We ran r2SCAN on an ordered alloy formed by replacing 1 out of every 16 Si atoms with In in silicon (Si) in Fd-3m (charge-neutral Si$_{15}$In cell with F-43m symmetry, sheared on the (111) plane in the [11-2] direction, remaining stresses relaxed to zero) and found that its d(Si–In) of the most stretched bond at shear strain γ = 38.5% is 2.645 angstrom and its d(Si–In) of the most stretched bond at shear strain γ = 42% is 2.666 angstrom.